DFT results

Task: estimate the DFT-r2SCAN result for Sm5Ni3C (space group Cmcm, No. 63).
Answer: ρ 7.95 g/cm^3 and total density of states (TDOS) at E_F 0.679 per eV per atom